Calculations on RbAlS₂ [Ama2] with WC yield an atomic volume of 31.3 Å3/atom. With BEEF-vdW, we obtain for MoP₂ [C2/m] an atomic volume of 14.7 Å3/atom. Calculations on MoSi2-type Au₂Al (biaxially strained by +3% in the (110) plane) with HSE06 yield an atomic volume of 16.7 Å3/atom. With PBEsol, we obtain for CdAs₂ [I4₁22] ([110] axis strained uniaxially by -2.4%) an atomic volume of 24.3 Å3/atom. With PBE0+SOC, we obtain for In₄AsPSb₂ [I4̄] an atomic volume of 30.7 Å3/atom. With MACE-MPA-0+D3(BJ) (machine-learned potential), we obtain for Mg₂SnGeO₆ [C2/m] an atomic volume of 10.1 Å3/atom. With vdW-DF3-opt2, we obtain for BaCa2Mg [Fm-3m] an atomic volume of 37.0 Å3/atom. With rVV10, we obtain for ZnNi4AlP [P4/mmm] an atomic volume of 12.3 Å3/atom. Calculations on PtAl [P4/nmm] with r²SCAN yield an atomic volume of 14.8 Å3/atom. Calculations on TbRu2B2 [I4/mmm] with r²SCAN yield an atomic volume of 14.7 Å3/atom. With HSE06, we obtain for HfTiNbAu [P4mm] an atomic volume of 18.3 Å3/atom. With HSE06, we obtain for Ti4GaC2P [P-6m2] an atomic volume of 12.9 Å3/atom.